LAK on r2SCAN geometries predicts that an In atom (bonded to 6 O at 2.06 to 2.38 Å) in a-InGaO (In:Ga = 3:1) (melt-quench model no. 7, without defects) (remark: such values missed their lab check, which had only other elements; a learned potential made the glass) has a C_Q (e²qQ/h) of ¹¹⁵In of -300 MHz.

DFT-r2SCAN gives Hf on La's site next to N on O's site in hexagonal La2O3 (space group P-3m1) (charge -2, on the O site with 4 La at 2.37 to 2.45 Å, atom: N with 1 Hf at 2.02 Å and 4 La at 2.44 to 3.28 Å, part of the defect) a net Bader charge on N in the ground state of -1.73 e.

HISS gives interstitial O atom in the vicinity of the a-HfO2/a-In2O3 interface (in a-In2O3, 1.0 Å from interface 1, bonded to 1 Hf + 2 In for q = +2 and 2 Hf + 2 In for q = -2) (remark: one site in one model; the defect moves or rebonds away from this site; not converged with the cell's size; the same calculation in HSE06 missed its lab check) a +2/0 trap level above the valence band edge of amorphous In2O3 of 1.67 eV.

PBEsol on r2SCAN geometries gives Mg on Ti's site in Ti2AlN (space group P63/mmc) (remark: not checked against measurements) a solution energy of Mg relative to bulk Mg and bulk Ti of 2.06 eV.

a mean-field microkinetic model on r2SCAN+rVV10//rev-vdW-DF2 (worse than guessing on published processes) predicts that thermal ALD of Ti5Si3 on Si/Ti-terminated Ti5Si3(0001) from Ti(N(CH3)2)2Cl2, then SiH4, then H2 (doses: 10 Pa for 2 s then 100 Pa for 10 s then 100 Pa for 10 s, with 5 s purges) (remark: this model missed its lab check; growth from the precursor alone may be false; the model has no sink for the precursor's carbon, so any that stays limits growth; self-limited growth, off the film's composition; not yet steady) has a net growth per cycle (GPC) of Si at 300 °C of 0.53 atoms/nm² and a net growth per cycle (GPC) of Ti at 300 °C of 0.27 atoms/nm².

rev-vdW-DF2 predicts that gaseous Y(ptac)3(bipy) (from the solid, SG P-1, 2 formula units in the primitive cell, packing transferred from the Er analogue (hypothetical)) has a permanent dipole moment of 13.67 D, an average Y–O bond length of 2.314 angstrom and an average Y–N bond length of 2.548 angstrom.

rev-vdW-DF2//r2SCAN+rVV10 gives the reaction O-WCl4* + H2O → O-WCl3(OH)* + HCl (co-reactant's ligand exchange; following O-H* + WCl5 → O-WCl4* + HCl; the grafted W is bonded to one O and one OH of the surface) on amorphous InGaZnO4 with 6.9 OH per nm² (1.16 nm² cell) (remark: r2SCAN+rVV10 missed its lab check on barriers; a higher saddle may lie on the way; a lower path may exist; one patch of a glass that a learned potential made; the barrier may be largely the molecule's release from another site; the reference surface relaxed to a lower form; the starting fragment isn't quite the equation's) an E_a (relative to the adsorbed state) of 1.27 eV, a saddle-point energy relative to the separated reactants of 0.31 eV and a reverse reaction barrier measured from an intermediate of 0.13 eV.

DFT-PBEsol predicts that the band of the C-C stretch of CH3 bonded to C (mixed with the N-C stretch of CH2 bonded to C and N; the lower in wavenumber of 2 such; 2 modes per cell) at the reacting site after the step O-H* + O-Hf(NEtMe)3* → (O)2Hf(NEtMe)2* + HNEtMe (earlier: Hf(NEtMe)4 binds at O-H and loses NEtMe as HNEtMe) on amorphous SiO2 with 4.1 OH/nm² (supercell cross-section 1.5 nm²) (remark: not checked against measurements; one small patch, and a learned potential made the glass; the product may have lower forms) has an absolute IR intensity A per cell (E-field perpendicular to the surface) of 36 km/mol.

r2SCAN ΔSCF on r2SCAN+rVV10 geometries predicts that a surface Ti atom (bonded to 5 O, and to Cl of the adsorbate; 0.8 Å below the adsorbate-free surface's top heavy atom) beside reacted SiH2Cl2 (split into ClH2Si (on O and Ti) and Cl (on Ti)) on pristine anatase TiO2(101) (at a coverage of 0.86/nm²) (remark: its lab check passed, but had no case like this; other products may be lower; less sure for a transition metal in a compound) has a titanium 2p3/2 core-electron binding energy shift (ΔCEBE) from the same level in the substrate of -0.10 eV, an initial-state contribution to the substrate-referenced titanium 2p3/2 binding-energy shift of -0.28 eV and a final-state component of the Ti 2p3/2 CLS (referenced to the substrate line) of 0.18 eV.

DFT-r2SCAN predicts that an O atom (bonded to 3 Ga; 3.20 Å from the defect) at an O vacancy holding one H (charge -1; as H on metal; the missing O was bonded to 3 Ga; nearest metals Ga at 1.7 Å, Ga at 1.9 Å, Ga at 2.1 Å, Ga at 3.1 Å and Ga at 3.3 Å) in non-crystalline Ga2O3 (remark: such values missed their lab check; a learned potential made the glass; metals trap two of the electrons; includes a lasting rearrangement of the glass) has a ¹⁷O NMR quadrupolar coupling parameter C_Q of 5.16 MHz and an electric-field-gradient (EFG) asymmetry η of 0.80.

DFT-r2SCAN predicts that HfO2:N in the monoclinic P21/c phase, N on 3.12% of the anion sublattice, compensating V_O on 1.56% of sites (coherent with the polar phase's (001) plane at 0% biaxial strain, in its own energetically preferred orientation, Hf32O61N2 simulation cell) (remark: not checked against measurements) has an energy difference from the polar Pca2_1 film, E − E_film(Pca2_1) of -60.3 meV per formula unit.

DFT (LDA) predicts that Cd-doped rock-salt MgO (8 Cd replacing Mg in 16 formula units) (stress-free P1 structure, one SQS configuration, axes of the pseudocubic cell with a ≤ b ≤ c) (remark: the same calculation in PBEsol on the r2SCAN+rVV10 structure missed its lab check; the gap is narrow, which makes responses unsure) has an aa component of the electronic dielectric tensor of 4.68, an ε_∞ (E ∥ b) of 4.68 and a high-frequency dielectric constant along c of 4.68.

r2SCAN+rVV10 gives a free-standing (-111) slab of monoclinic (P21/c) ZrO2 with 6 cation layers (Al-doped in the top cation layer, 2 Al on Zr sites and 1 oxygen vacancy per 44 Å², unpassivated) (remark: not checked against measurements) an average bond-vector change from doping in cation layer 1, counting from the doped side of 0.67 angstrom, an average bond-vector change from doping in cation layer 2, counting from the doped side of 0.14 angstrom, an average bond-vector change from doping in cation layer 3, counting from the doped side of 0.03 angstrom, an average bond-vector change from doping in cation layer 4, counting from the doped side of 0.01 angstrom, an average bond-vector change from doping in cation layer 5, counting from the doped side of 0.00 angstrom and an average bond-vector change from doping in cation layer 6, counting from the doped side of 0.00 angstrom.

optB88-vdW//rev-vdW-DF2 predicts that the reaction N2O* → NO* + N* on Ru(0001) precovered with 1.3 cod per nm² (1.59 nm² cell, cod: 1,5-cyclooctadiene) (remark: the same calculation in rev-vdW-DF2 missed its lab check on clean surfaces' barriers; the clean surface's value is doubtful; the clean surface's cell may differ in width) has a coverage-induced shift of the transition-state energy from its clean-surface value, both relative to the gas phase of -0.17 eV.

r2SCAN+rVV10 gives the band of the wag of NH2 bonded to two Mo (one mode per cell) at the reacting site after the step NH3 → NH2* + H* (NH3 dissociates at a bond to H) on Mo(110) bearing 0.5 ML O at threefold hollow sites in a (2×1) arrangement (supercell cross-section 1.1 nm²) (remark: such values missed their lab check in r2SCAN+rVV10; the product may have lower forms) a harmonic normal-mode frequency of 769 cm^-1 and a harmonic band position after H → D exchange of 593 cm^-1.

DFT-r2SCAN gives substitutional P at a Si site of the coincidence interface joining Si-terminated NiSi2(111) to Ti-terminated TiN(111) (substitutional solute on the Si sublattice at 2.6 Å from the interfacial plane, 0.88 nm² per solute, 7:12 supercell matching, rotation 10.9°, in-plane strain in TiN of -2.8% and -2.8%) (remark: not checked against measurements; an idealized interface, with no sites tried inside the TiN) an E_seg relative to a substitutional site in bulk NiSi2 (negative if bound) of -0.03 eV.

PBEsol on HSE06 geometries gives a substitutional silver impurity at the germanium site (AgGe) in rutile germania (charge 0, spin 1/2, about D2h symmetry) a total net spin on silver atoms of 0.38 electrons, a total net spin on germanium atoms of 0.02 electrons and a total net spin on oxygen atoms of 0.60 electrons.

DFT (LDA) gives a bilayer of boron phosphide on MoSSe (Se-Mo-S from the bottom) in AbA Cb stacking (stacking written from the bottom layer up, anion sites capitalized, lattice mismatch fully accommodated by strain) (remark: not checked against measurements) a vacuum-aligned VBM (upper-side vacuum) of -5.408 eV and a CBM energy referenced to the top-surface vacuum level of -4.549 eV.

r2SCAN + T-matrix and Boltzmann transport predicts that Ca on In's site in bixbyite In2O3 (space group Ia-3) (C2-symmetric In site, charge +1, no free-carrier scattering, 1e20 defects/cm³) (remark: this method missed its lab check on dopants that give free carriers; the defect's scattering is probably a little low) has an avg. phonon-defect scattering rate (ΔIFC only, f = 0.5 THz) of 0.099 ns⁻¹, an avg. phonon-defect scattering rate (ΔIFC only, f = 1 THz) of 1.6 ns⁻¹, an avg. phonon-defect scattering rate (ΔIFC only, f = 1.5 THz) of 10 ns⁻¹, an avg. phonon-defect scattering rate (ΔIFC only, f = 2 THz) of 41 ns⁻¹, an avg. phonon-defect scattering rate (ΔIFC only, f = 3 THz) of 73 ns⁻¹ and an avg. phonon-defect scattering rate (ΔIFC only, f = 4 THz) of 75 ns⁻¹.

PBEsol on r2SCAN geometries predicts that an interstitial Sn in organosilicate glass (SiCOH), CH3/Si = 1/3 (averaged over the lowest-energy site in each cell) (remark: not checked against measurements; the glass is a bond-switching model) has an E(2+/1+) - E_VBM of 2.09 eV and an E(1+/0) - E_VBM of 2.59 eV.

DD-PBE0 on HSE06 geometries predicts that a substitutional scandium impurity at the zirconium site adjacent to a substitutional yttrium impurity at the zirconium site (ScZr–YZr) in baddeleyite (zirconium dioxide) (charge -1, spin 1/2, about C1 symmetry, nucleus: Zr with 7 O at 2.06 to 2.29 Å, 4.88 Å from the atom with the most spin) (remark: this charge is never the stable one) has a quadrupole interaction constant eQV_zz/h for zirconium-91 of -23.1 MHz and a Voronoi atomic spin population ρ of 0.001 electrons.

HSE06//r2SCAN+rVV10 gives GaN(10-10) whose top Ga and N atoms carry one OH and one H respectively, after adsorbing 8.1 HCl per nm² (0.99 nm^2 surface supercell) (remark: a rebuilt layer, which a real surface needn't reach) a valence band maximum of the slab's upper half relative to vacuum of -8.81 eV and a LUMO level of the upper half of the slab relative to vacuum of -5.00 eV.

transition-state theory with Eckart tunneling on PBE0-D3(BJ)//ωB97X-D3(BJ) predicts that the vapor-phase conversion of VCl4 and Al(CH3)3 into V(CH3)Cl3 and Al(CH3)2Cl by exchange of ligands (remark: not checked against measurements; part of the path wasn't followed, so the barrier may be higher; overstated, as the saddle lies below the reactants) has a log10(k_∞/cm³ molecule⁻¹ s⁻¹) at 100 °C of -12.4, a log10(k_∞/cm³ molecule⁻¹ s⁻¹) at 200 °C of -12.8, a log10(k_∞/cm³ molecule⁻¹ s⁻¹) at 300 °C of -13.1 and a log10(k_∞/cm³ molecule⁻¹ s⁻¹) at 400 °C of -13.2.

r2SCAN+rVV10 predicts that the reaction SnH2* → SnH* + H* (decomposition of an adsorbed fragment; the group's H moves to a surface Ge atom that is two bonds from its site) bridging the two atoms of one dimer (Ge and Ge) on Ge-terminated Si(001)-2×1, otherwise clean (slab area 2.36 nm² per cell) (remark: its k-points omit Γ, so the gap may be too wide) has a pre-reaction HOMO level of the slab relative to E_vac of -5.15 eV and a slab ε_LUMO referenced to the vacuum level (before reaction) of -4.33 eV.

harmonic transition-state theory on rev-vdW-DF2 predicts that AlH3Cl(a) → AlH3(a) + Cl(a) on RuAl(110)-Al/Ru (remark: this method missed its lab check on barriers; the saddle is mainly another motion than the bond's breaking) has a base-10 logarithm of the forward reaction rate constant in s⁻¹ at 200 °C of 11.1, a base-10 logarithm of the forward reaction rate constant in s⁻¹ at 300 °C of 11.4, a base-10 logarithm of the forward reaction rate constant in s⁻¹ at 400 °C of 11.6 and a base-10 logarithm of the per-site reverse rate constant in s⁻¹ at 300 °C and unit coverages of 8.1.

DFT-HSE06 predicts that a substitutional aluminum impurity at the yttrium site adjacent to a substitutional calcium impurity at the yttrium site (AlY–CaY) in cubic yttria (charge 0, spin 1/2, on the Y site with 6 O at a mean 2.28 Å and the Y site with 6 O at a mean 2.28 Å, about C1 symmetry, nucleus: Y with 6 O at 2.23 to 2.38 Å, 2.28 Å from the atom with the most spin) (remark: a lower, rearranged state exists; the isotropic part lacks core polarization) has a smallest-magnitude principal component of A(⁸⁹Y) of 6.64 MHz, a ⁸⁹Y hyperfine A-tensor eigenvalue of second-largest magnitude of 6.77 MHz and a ⁸⁹Y HFC principal value (largest in magnitude) of 6.97 MHz.

LC-ωPBE-D3(BJ)/SMD//B3LYP-D4 with no outer waters gives the binding of C6H15NO3 to [Ce(H2O)8]³⁺ in water to give [Ce(C6H15NO3)(H2O)5]³⁺ and 3 H2O (ligand, in any protonation state: triethanolamine) (remark: the same calculation in ωB97M-V/SMD missed its lab check; the method's mean absolute error on like measurements is 10.4 log units) a common logarithm of the equilibrium binding constant at 25 °C of 8.3.

r2SCAN+rVV10 predicts that one Ar atom in glassy As2Se3 (at the bottleneck of one simulation cell, centered 2.15 Å from the nearest atom of the unperturbed glass, shortest guest–host contact Ar···Se 3.10 Å) (remark: not checked against measurements; a learned potential made the glass; one of the path's saddles is unconfirmed, so the barrier may be too low; a lower path may be missing; the top is approximate, as no saddle converged) has a ZPE correction to the permeation barrier of 0.02 eV.

r2SCAN+rVV10 predicts that CO2 on clean Ti(0001) (coverage 0.84 × 10¹⁴ cm⁻², molecular state) (remark: the slab's magnetism is unchecked; the slab's magnetism is probably much exaggerated) has an adsorbate-induced work function change of 0.04 eV and an adsorbate magnetic moment, Hirshfeld spin analysis, magnitude of 0.03 Bohr magnetons.

transition-state theory with Eckart tunneling on PW6B95-D3(BJ)//ωB97X-D3(BJ) gives the gas-phase oxidative addition of H2S to RhCl3 to form RhH(SH)Cl3 (remark: the same calculation in ωB97M-V missed its lab check on rates; a ground state's spin is unsure; needs a change of spin, so may be far slower; another path, which needs no crossing of spins, may set the rate; may be far slower at low pressure) a log10(k_∞/cm³ molecule⁻¹ s⁻¹) at 100 °C on the triplet surface of -14.0, a log10(k_∞/cm³ molecule⁻¹ s⁻¹) at 200 °C on the triplet surface of -13.8, a log10(k_∞/cm³ molecule⁻¹ s⁻¹) at 300 °C on the triplet surface of -13.6 and a log10(k_∞/cm³ molecule⁻¹ s⁻¹) at 400 °C on the triplet surface of -13.4.

transition-state theory on ωB97M-V//r2SCAN+rVV10 with a CCSD(T) cluster correction predicts that the reaction GeCl2(g) + H* → GeHCl2* (insertion in a surface bond) at a surface Si atom on H-covered Si(111) (periodic surface cell, 1.15 nm²) (remark: not checked against measurements) has a log10 of the reaction rate per free site in s⁻¹ from the gas at 1 Torr and 400 °C of -5.0, a log10 of the reaction rate per free site in s⁻¹ from the gas at 1 Torr and 600 °C of -3.5, a log10 of the reaction rate per free site in s⁻¹ from the gas at 1 Torr and 800 °C of -2.5, a log10 of the reaction rate per free site in s⁻¹ from the gas at 1 Torr and 1000 °C of -1.8, a log10 of the rate constant in s⁻¹ from the adsorbed state at 400 °C of 3.7 and a log10 of the rate constant in s⁻¹ from the adsorbed state at 600 °C of 5.6.

RPBE//rev-vdW-DF2 gives the elementary step H2* → 2H* on Ir(211) with a H precoverage of 9.1 × 10¹⁴ atoms/cm² (cell cross-section 1.09 nm^2) (remark: not checked against measurements) a Δ_rE for separately adsorbed species of -0.59 eV.